Simulation summary

Q: What does harmonic transition-state theory on optB88-vdW//rev-vdW-DF2 give for the reaction (CH3)2NNH2* + O* → CH3N(CH2)NH2* + OH* on Mo(110) precovered with 10.7 O per nm² (1.12 nm² cell) (remark: the same calculation in rev-vdW-DF2 missed its lab check on clean surfaces' barriers; the layer rearranges into a higher form than its reference, and a lower one may exist; the layer has a lower arrangement that the search missed; may be too fast, as any rise to the separated fragments isn't counted)?
A: The log10 of the forward rate constant in s⁻¹ (200 °C, per site at unit coverages) is -8.2, the log10 of the forward rate constant in s⁻¹ (300 °C, per site at unit coverages) is -4.5 and the log10 of the forward rate constant in s⁻¹ (400 °C, per site at unit coverages) is -2.0.

Q: What does harmonic transition-state theory on r2SCAN+rVV10//rev-vdW-DF2 give for the reaction AlH(CH3)2* → Al(CH3)2* + H* on Al-terminated RuAl(100) precovered with 1.9 chd per nm² (1.61 nm² cell, chd: 1,3-cyclohexadiene) (remark: the same calculation in rev-vdW-DF2 missed its lab check on clean surfaces' barriers; the program warned about an electronic state)?
A: The log10 of the forward rate constant in s⁻¹ (200 °C) is 1.0, the log10 of the forward rate constant in s⁻¹ (300 °C) is 3.3, the log10 of the forward rate constant in s⁻¹ (400 °C) is 4.8, the log10 of the backward rate constant in s⁻¹ (300 °C, per site at unit coverages) is 7.4 and the log10 of the reaction probability per collision from the gas (300 °C, if the layer doesn't block it) is 0.0.